Simulation summary

At the BEEF-vdW level, Ba₇F₁₂Cl₂ (P6̄) shows a calculated widest DOS gap near the Fermi level EF of 6.408 eV and a calculated energy separation between the highest filled and lowest empty states of 6.408 eV.